AgSSe2SrY (space group Cmcm) by PET-OMat-S+D3(BJ) (machine-learned potential) → volume 24 Å^3/atom
GaMgPd2Sr (space group I-4m2), Zn_Ga defect, 1 in 5 by DFT (LDA) (remark: doubtful: it includes the strain energy of another functional's geometry) → energy of substitution 0.5 eV
HfTaSi (space group P4/nmm), (100) surface, 7.6 Å film by hybrid DFT (HSE06) → theoretical energy gap 0.0 eV
Ge5Se5SnTe (space group P3m1), neutral Ge_Te defect, 48-atom cell, from the pure elements by optPBE-vdW (remark: doubtful: it includes the strain energy of another functional's geometry) → formation energy 0.8 eV